| crystal | space group | system | method | remark | ⁷⁵As isotropic hyperfine coupling constant a_iso [MHz] | axial component T of the As-75 hyperfine tensor (A∥ = a_iso + 2T) [MHz] |
|---|---|---|---|---|---|---|
| zinc-blende GaAs | F-43m | Ga on As's site next to Ga on As's site, charge -1, spin 1/2, about C1 symmetry, nucleus: As with 4 Ga at 2.44 to 2.47 Å, 3.93 Å from the atom with the most spin | PBEsol on HSE06 geometries | sensitive to the k-mesh; the isotropic part lacks core polarization; in a test radical the isotropic part was over 25% off the all-electron value | 55.3 | 24.5 |